Computed values

Crystal	Space group	System	Method	Remark	Result
SiO2/4H-SiC stack with (0001) and (000-1) interfaces	-	O vacancy (charge +2; 2.7 Å into the amorphous SiO2 from the interface at the Si face (0001) of 4H-SiC; nearest its centre are Si at 1.3 Å, Si at 1.4 Å and O at 2.3 Å) in a stack	PBEsol on HSE06 geometries	atoms' shifts narrowly missed their lab check; one small model of the interface	defect-induced O 1s BE shift in the initial-state approximation (one atom, 2.7 Å from the defect center) 0.31 eV; defect-induced O 1s BE shift in the initial-state approximation (one atom, 3.2 Å from the defect center) 0.84 eV; defect-induced Si 2p BE shift in the initial-state approximation (one atom, 3.4 Å from the defect center) 0.31 eV; change in O 1s binding energy on introducing the defect (initial-state model, single atom, lower in value of 2 kinds of site 3.5 Å from the defect centre) 0.41 eV; initial-state O 1s BE shift due to the defect for the atom with the higher of 2 distinct values 3.5 Å from its center 0.61 eV; defect-induced Si 2p BE shift in the initial-state approximation (one atom, 3.7 Å from the defect center) 1.42 eV
V2N	P-31m	Be on N's site, the lowest of the inequivalent sites	r2SCAN	-	Be Bader charge 0.22 e; Be magnetic moment 0 μ_B; relaxation volume ΔV_rel 5.9 Å3; d_min(Be-V) 2.12 angstrom
SiO2	P41212	α-cristobalite structure, in tension along [110], other stresses relaxed	r2SCAN	the structure may change to another form before the highest stress; past the first instability in r2SCAN	dilatation at 52.5% applied strain in tension 33.5 %; dilatation at 53.8% applied strain in tension 34.5 %
[Cu(NO3)3(H2O)3]⁻(aq)	-	octahedral, doublet, ligand bound by 3 O; ligand, in any protonation state: nitrate	ωB97M-V/SMD//B3LYP-D4 with 12 explicit outer waters	-	net intrinsic atomic orbital charge of the outer-sphere water molecules -0.02 e
gas-phase TS for protolytic formation of SiH(CH3)2(OCH2CH3) from SiH(CH3)3 and CH3CH2OH with release of CH4	-	on the S = 0 spin surface	ωB97X-D3(BJ)	-	forming H–C bond length 1.52 angstrom; Mayer bond order (MBO) of the H–C bond being formed 0.33
underdense amorphous InGaZnO4 of density 5.53 g/cm³	-	In atom (bonded to 5 O; 3.30 Å from the defect) at an O vacancy with one H 2.2 Å away (charge -1; as H on metal; the missing O was bonded to 2 In and 1 Ga; the metals nearest to the vacant site are In at 1.4 Å, In at 1.9 Å, Ga at 2.9 Å, Zn at 3.0 Å and Ga at 3.1 Å)	LAK on r2SCAN geometries	such values missed their lab check, which had only other elements; a learned potential made the glass; it may ionize in a larger cell; metals trap two of the electrons, and in HSE06 such forms are almost never as stable as charge +1; the sign means little, as η is near 1	nuclear quadrupole interaction constant C_Q(¹¹⁵In) 104 MHz
Pt(111)/m-HfO2(010)/Pt(111) MIM stack	-	added F atom (bonded to 2 Hf at 2.13 Å and 1 Pt at 2.24 Å; 1.9 Å into the monoclinic HfO2(010) from the electrode's outer plane) at interstitial F (1.9 Å into the monoclinic HfO2(010) from the electrode's outer plane) in a stack	r2SCAN	one small model of the interface	Bader charge on F in the ground state -0.77 e; change in the atom's electron count on creating its core hole, for bands within about 1 eV of the Fermi level -0.02
the reaction HCHO* → CH2* + O* on Ir(111) precovered with 2.9 CH2CHCH2 per nm²	-	1.03 nm² cell	r2SCAN+rVV10//rev-vdW-DF2	the same calculation in rev-vdW-DF2 missed its lab check on clean surfaces' barriers	barrier height from the adsorbed reactant to the transition state 1.09 eV; activation barrier for the back reaction starting from separately adsorbed products 1.41 eV; change in apparent activation energy relative to the clean surface, both measured from the gas phase 0.08 eV
baddeleyite-type HfO2	-	N interstitial defect paired with a Nb atom occupying a Hf lattice site, energetically preferred configuration in each charge state	DD-r2SCAN	not checked against measurements	minimum principal component of the elastic dipole tensor for q = 0 (positive = expansive) -3.4 eV; median of the three elastic dipole tensor eigenvalues for the defect with charge 0 (positive when the crystal tends to expand) 3.8 eV; maximum eigenvalue of the elastic dipole tensor P_ij for q = 0 (positive = expansive) 10.2 eV
chlorinated alpha-Al2O3 (0001) with 5.1 terminal Cl per nm² plus 5.1 bridging OH per nm²	-	C atom (in C4H10AlO; bonded to 3 H and Al) of the adsorbed product of the step O-H* + AlMe2(OiPr) → O-AlMe(OiPr)* + CH4, adsorption density 0.73 nm⁻²	HSE06 ΔSCF on r2SCAN+rVV10 geometries	its lab check passed, but had no case like this; the product may have lower forms	E_B(C 1s) (adsorbate-free surface E_vac = 0, calibrated to one experimental line) 289.65 eV
diamond cubic Si	Fd-3m	Ga on Si's site next to S on Si's site, charge 0, spin 1/2, about C3v symmetry, nucleus: S with 3 Si at 2.39 to 2.40 Å and 1 Ga at 2.59 Å, part of the defect, 2.39 Å from the atom with the most spin	HSE06	probably depends on the cell's size	³³S quadrupolar coupling constant C_Q 13.6 MHz; EFG asymmetry parameter η 0.00; Voronoi atomic spin population ρ 0.045 electrons; atomic s spin population ρ_s (PAW sphere) 0.043 electrons; p-projected spin magnetization within the atom's PAW sphere -0.009 electrons; d contribution to the site's PAW-sphere spin magnetisation 0.002 electrons
splitting of surface-bound SiH3Cl into adsorbed SiH3 and one chlorine adatom on the silicon-terminated (10-12) face of NbSi2 precovered with 16.3 fluorine atoms per square nanometer	-	periodic surface cell of 1.53 square nanometres	harmonic transition-state theory on rev-vdW-DF2	this method missed its lab check on clean surfaces' barriers; the layer has a lower arrangement that the search missed; the barrier may be too high, as the path starts above the reactants' lowest state; the saddle has no imaginary mode on a rigid slab; the surface itself rearranges; the layer rearranges into a higher form than its reference, and a lower one may exist; may include a further rebuilding of the surface	common logarithm of the reaction probability per surface collision from the gas phase at 300 °C, layer blocking not included -32.9